* Si: the Si(001) surface with 2 Cl and 1 Si added, structure b8b3fd: DFT-r2SCAN relative energy (starting structure = 0) -0.40 eV